Simulation summary

compound, symmetry, theory, result
O4SeSr, P21/c, HSE, calculated band gap 6.00 eV
HgSeTeZn, R3m, HSE06+D3, formation energy -0.43 eV per atom